DFT results

[r²SCAN+rVV10] unsupported (001) nanosheet comprising 6 cationic layers of m-HfO₂ (P21/c), 2×1 cell, bare, doped with 2 N for O and 1 O vacancy per 53 Å² cell, dopants in the middle layers (remark: not checked against measurements): mean number of cations bound to N = 4, mean bond length of N = 2.145 Å, mean Bader charge of N = -1.69 e, shortest distance from N to O vacancy = 4.04 Å, shortest distance from N to N = 5.44 Å, shortest distance from O vacancy to N = 2.24 Å
[hybrid DFT (HSE06)] rutile TiO2 (space group P42/mnm), interstitial H next to interstitial H, charge 0, spin 1, about C1 symmetry, nucleus: O with 3 Ti at 1.89 to 2.04 Å and 1 H at 2.02 Å, 5.73 Å from the atom with the most spin: isotropic ¹⁷O hyperfine coupling a = 2.93 MHz, axial ¹⁷O hyperfine coupling b (A∥ = a + 2b) = -1.38 MHz, quadrupole coupling eQVzz/h of ¹⁷O = -1.22 MHz, field-gradient asymmetry η = 0.64, net spin on the atom (in its Voronoi cell) = 0.014 electrons, net s spin on the atom (in its PAW sphere) = -0.001 electrons
[transition-state theory on r²SCAN+rVV10] F-covered TiN(111) with all sites of the next N plane occupied by F, H2 adsorbed, A = 0.93 nm², P = 10 Pa (remark: not checked against measurements): log10 of the equilibrium fractional coverage by the intact molecule, ignoring reactions (250 °C) = -6.6
[ωB97X-D3(BJ)] oxidative addition PtCl₂(CO)(g) + H₂O(g) → PtH(OH)Cl₂(CO)(g): activation entropy at 298 K and 1 bar (from separated reactants, singlet path) = -149.5 J/(mol K), zero-point contribution to the activation enthalpy (from separated reactants, singlet path) = -0.4 kJ/mol
[LAK ΔSCF on r²SCAN geometries] amorphous In-Zn-O with In:Zn = 1:3, O atom (neighbours Zn at 1.97 Å (which has 3 O), In at 2.10 Å (5 O), In at 2.21 Å (6 O), Zn at 2.23 Å (4 O); 2.64 Å from the defect) at an O vacancy holding one H (charge +1; as H on metal; the missing O was bonded to 4 Zn; nearest metals Zn at 1.7 Å, Zn at 2.0 Å, Zn at 2.4 Å, Zn at 2.6 Å and Zn at 3.4 Å) (remark: not checked against measurements; a learned potential made the glass; includes a lasting rearrangement of the glass; without the cell's charged background, about 0.2 eV higher per unit of positive charge): core-level O 1s binding-energy shift (relative to its element's mean in the defect-free film) = 0.15 eV
[one-shot HSE06 on r²SCAN+rVV10 orbitals and geometries] unsupported (001) nanosheet comprising 7 cationic layers of m-ZrO₂ (P21/c), before adsorption (remark: not checked against measurements; the k-mesh can miss a band edge): electron affinity (from the bulk band edge, mean of both faces) = 3.01 eV
[DFT (r2SCAN)] water molecule taken up intact or as two OH groups by an amorphous oxide of indium, gallium and zinc in the atomic ratio 1:1:4 (remark: a learned potential made the glass; not checked against measurements, and a related check on crystals missed): standard deviation over sites beside voids of the energy as two hydroxyls less that as the whole molecule = 0.63 eV
[RPBE//rev-vdW-DF2] Ir(111) with adsorbed CH₃N(CH)CH₃ (remark: the same calculation in rev-vdW-DF2 missed its lab check): formation energy (against CH4(g), NH3(g) and H2(g)) = 3.41 eV
[optB88-vdW//rev-vdW-DF2] SiH₂F₂ adsorbed on the (101̄2) facet of TaSi₂ with Si as the terminating layer (remark: the same calculation in rev-vdW-DF2 missed its lab check): adsorption energy (negative if bound) = -0.67 eV, formation energy (against HF(g), SiH4(g) and H2(g)) = -3.26 eV
[DFT (r2SCAN)] SiC (space group F-43m), Frank partial of interstitial type, Burgers vector 1/3⟨111⟩, line along ⟨110⟩, fault plane (111), lowest core structure found, dipole array with cores 15 Å apart (remark: not checked against measurements; the cell has little or no gap, so it may not be converged): core energy (core radius b, mean of the C and Si cores) = 2.153 eV/Å, line energy (core, elastic and stacking fault parts, mean of the C and Si cores) = 2.628 eV/Å
[rev-vdW-DF2] BH2Br adsorbed on Mo(110) (remark: this method missed its lab check; some starts fell apart, so it may be short-lived): adsorption energy (negative if bound) = -2.94 eV, formation energy (against BH3(g), HBr(g) and H2(g)) = -3.79 eV
[PBEsol + Landauer transport] B1 TiN (001)–FCC Rh (111) contact, stack order bottom → top, 11:16 coincidence-lattice match, strained by at most 1.2%, twist angle 4° between consecutive crystals' close-packed rows (remark: the same calculation in r2SCAN missed its lab check on sharp joins of pure metals; an idealized interface): specific resistance = 1.56 fΩ m², mean electron reflection probability (incident from the lower TiN) = 60.0 %, mean electron reflection probability (incident from the upper Rh) = 79.8 %, Landauer conductance per area = 0.4475 ×10¹⁵ S/m²
[rev-vdW-DF2//r²SCAN+rVV10] InN(0001)-2x2 (N adatoms, otherwise H-covered), reaction CH3* → CH3(g) (desorption of a radical) at a surface N adatom, next to an H-covered In atom, in-plane cell area 1.30 nm² (remark: not checked against measurements): desorption energy = 3.85 eV
[PBE0-D3(BJ)//ωB97X-D3(BJ)] gaseous PF2Cl, name: chlorodifluorophosphine (remark: not checked against measurements): adiabatic ionization energy = 10.49 eV, adiabatic electron affinity = 0.67 eV, anion vertical detachment energy = 3.40 eV
[ωB97M-V//ωB97X-D3(BJ)] gas-phase dissociation CH2=CMeCOOMe → CH3OC(O)CCH2 + CH3, parent molecule: methyl methacrylate (remark: not checked against measurements): bond dissociation energy at 0 K = 4.36 eV
[RPBE//r²SCAN+rVV10] GaAs(110) + 11.8 Cl/nm² (adsorbed on the bare surface), reaction 1/2 Cl2(g) → Cl(surface), surface area of 1.35 nm² per cell (remark: r2SCAN+rVV10 missed its lab check on metals; a rebuilt layer, which a real surface needn't reach): mean reaction energy (from zero up to this coverage) = -1.24 eV, mean reaction energy (from 8.9 per nm² up to this coverage) = -0.68 eV